Within HISS, a F interstitial (F$_{\mathrm{i}}$) in m-hafnium(IV) oxide (M$_{tot}$ = 1 μ_B at q = 0, M$_{tot}$ = 0 μ_B at q = -1, metastable state at q = -1) (remark: such values missed their lab check) is found to have a reorganisation energy λ for q = 0, starting at the q = -1 equilibrium geometry of 1.71 eV, a S (q = 0, from the q = -1 geometry) of 57, an effective vibrational energy ħΩ of the charge 0 state along the 0/-1 configuration coordinate of 26 meV, a reorganisation energy λ for q = -1, starting at the q = 0 equilibrium geometry of 1.99 eV, a S (q = -1, from the q = 0 geometry) of 62 and an effective vibrational energy ħΩ of the charge -1 state along the 0/-1 configuration coordinate of 29 meV.